Computed values

Task: estimate the HSE06+D3 result for GeSi11C12 (Pm).
Answer: computed bandgap 3.07 eV

Q: What does r²SCANh give for In15IrMo8O48 (Cmm2)?
A: The computed bandgap is 0.94 eV.